Computed values

At the WC level, monoclinic LiSbS₂ (C2/c) shows a theoretical band gap of 0.00 eV.
According to r2SCAN meta-GGA, a two-dimensional (2D) nanosheet of iron sulfide (FeS) has a vacuum work function of 4.92 eV.
According to WC, a (010)-oriented surface of orthorhombic TiGeO₄ (Cmmm) (9.6 Å film) has a theoretical band gap of 0.69 eV.
At the rSCAN level, orthorhombic Cu₂In₂HfSnO₈ (Imm2) shows an electronic density of states near the Fermi level (within about 0.4 eV) of 0.223 states/eV per atom, a spin polarization near the Fermi level of -63.51 % and a largest atomic spin magnetic moment of 0.163 μB.
According to SevenNet-0 (machine-learned potential), a (10-10)-oriented surface of wurtzite GaAs (10.5 Å film) has an E_surf of 0.49 J/m². Experimentally, GaAs (F-43m) has a surface energy of 0.87 J/m² ((110) face, fracture energy, fracture experiments).
At the DFT (PBEsol) level, tetragonal ZrSiS (P4/nmm) (under -2.4% of biaxial strain in the (001) plane) shows a unit-cell parameter a of 3.438 Å and a c lattice constant of 8.182 Å. In the lab, unstrained ZrSiS (tetragonal, P4/nmm) shows a = 3.55 Å.
According to PBEsol0, a (010)-oriented surface of monoclinic silver indium bismuth oxide (Ag₃In₂BiO₆) (C2/m) (10.2 Å film) has a theoretical minimum direct band gap of 3.443 eV.
According to PET-OMat-S (machine-learned potential), monoclinic intermetallic MoRuNi (C2/m) has a volume of 13.5 Å³/atom.
According to r2SCAN0, a neutral vacancy on the Al sublattice (VAl) (site 1 of 4) in monoclinic ZnAl₆SiN₈ (Pm) (32-atom cell) has a theoretical highest occupied to lowest unoccupied eigenvalue gap of 2.232 eV, a total spin moment m_s of the cell of 3 μB and a largest atomic spin magnetic moment of 0.607 μB.
At the B3LYP level, monoclinic titanium vanadium oxide (Ti₃VO₈) (Cm) shows a net magnetization of 0.08 Bohr magnetons per atom.
According to HSE06@PBE, a two-dimensional (2D) nanosheet of monoclinic Ge₄S₂SeTe (Pm) (2 layers) (remark: doubtful) has an ionization energy of 4.10 eV.
At the DFT (PBE) level, cubic intermetallic Ti₄FeCo₃ (Im-3m) shows a density of 6.663 g cm⁻³, a mean NN distance of 2.579 Å, a unit-cell parameter a of 5.957 Å, a mean Fe–neighbor distance (8 nearest neighbors) of 2.579 Å and a mean Co–neighbor distance (8 nearest neighbors) of 2.579 Å.
At the PBEsol+D3 level, a neutral Li vacancy in LiAg3O2 (Ibam) (24-atom cell, from the pure elements) (remark: doubtful: it includes the strain energy of another functional's geometry) shows an E_form of 4.03 eV.
According to DFT (PBE), a (110)-oriented surface of zinc-blende CdO (10.9 Å film) has an E_surf of 0.69 J/m². As measured, CdO (Fm-3m) has a mean surface energy of 0.5 J/m² (rough surface enthalpy from heat of dissolution of powder, heat of solution calorimetry).
According to DFT (PBE), η2-AlCu (C2/m) has a mean Cu–neighbor distance (10 nearest neighbors) of 2.582 Å.
According to HSE06+D3(BJ), a (11-20)-oriented surface of trigonal beryllium bismuth iodide (Be₂BiI) (P3m1) (6.2 Å film) (remark: doubtful: the cells may differ in a second way, such as a distortion that only some of them made, so their differences needn't come from the stated change) has a theoretical minimum direct band gap of 0.584 eV.